Calculated properties

At the HSE06 level, Nb replacing In in cubic AsIn (F-43m) (charge state +1, 1 unpaired electron) (remark: from a small supercell, whose images affect the defect strongly) shows a Nb self-force constant along the softest principal axis of 12.4 eV/Å², an on-site force constant of Nb along the intermediate principal axis of 12.4 eV/Å² and an on-site spring constant k_max of niobium in the direction of greatest stiffness of 14.2 eV/Å².